DFT results

Formula; Symmetry; Case; Theory; Remark; A(¹³C) principal value (smallest in magnitude) [MHz]; ¹³C hyperfine principal value A_2 (intermediate in magnitude) [MHz]; Largest-magnitude principal component of the carbon-13 HFC tensor [MHz]; Core contribution to A_iso(¹³C) [MHz]
4H-silicon carbide; #186; point defect Mn_Si, 4H polytype, charge 0, spin 3/2, on the hexagonal site of Si, about C3v symmetry, nucleus: C with 3 Si at 1.87 to 1.89 Å and 1 Mn at 1.97 Å, 1.97 Å from the atom with the most spin, mean of 3 alike; hybrid DFT (HSE06); may be spin-contaminated; -15.6; -18.2; -30.5; 7.35